Calculated properties

Within ωB97X-D3(BJ), gaseous Rh(OMe) (name: methoxorhodium) is found to have a Hirshfeld atomic charge of Rh of 0.29 e, a total Hirshfeld charge of the OCH₃ ligand of -0.29 e, a Rh Hirshfeld spin population of 1.74 and a Hirshfeld α − β electron population of the CH3O fragment of 0.26.
gaseous RhO2 (name: rhodium dioxide) was studied in ωB97X-D3(BJ), where its Hirshfeld atomic charge of Rh equals 0.61 e, its Hirshfeld charge per O atom equals -0.31 e, its Rh Hirshfeld spin population equals 0.84, its lowest integrated spin density on a single O atom (Hirshfeld partitioning) equals -0.07 and its maximum Hirshfeld net spin (α − β) at any one oxygen centre equals 0.22.